At the RPBE//rev-vdW-DF2 level, the reaction N2H4* → 2 NH2* on Ir(111) precovered with 1.9 hfac per nm² (1.61 nm² cell, hfac: hexafluoroacetylacetonate) (remark: not checked against measurements; the layer rearranges into a higher form than its reference, and a lower one may exist) shows a Δ_rE for separately adsorbed species of -0.37 eV.